Simulation summary

r2SCAN+rVV10 predicts that NH$_{4}$GaF$_{4}$ (#140) (remark: has imaginary modes; without LO-TO splitting) has a highest-frequency Γ mode without LO–TO splitting of 3479 cm⁻¹.

r2SCAN gives SrCa$_{3}$Hf$_{4}$O$_{12}$ (#6) (remark: without LO-TO splitting) a highest-frequency Γ mode without LO–TO splitting of 798 cm⁻¹.